{"formula": "hexagonal Ti6MnTe2", "sg": "No. 189", "xc": "r2SCAN meta-GGA", "formation energy from the elements [eV/atom]": -0.38}
{"formula": "orthorhombic ZrCu7Ga5", "sg": "No. 44", "xc": "r2SCAN meta-GGA", "formation energy from the elements [eV/atom]": -0.24}